Computed values

GFN1-xTB (tight binding) gives 4H-copper (space group P6$_3$/mmc) (under uniaxial strain of +1.5% in the [11-20] direction) a strain energy of 0.446 meV atom⁻¹ and a longitudinal stress in uniaxial tension (+) or compression (−) of 0.818 GPa.
PET-OMat-S (machine-learned potential) predicts that wurtzite indium monoantimonide (under uniaxial strain of +1.6% in the [1-100] direction) has a strain energy of 1.527 meV atom⁻¹ and a longitudinal stress in uniaxial tension (+) or compression (−) of 0.838 GPa.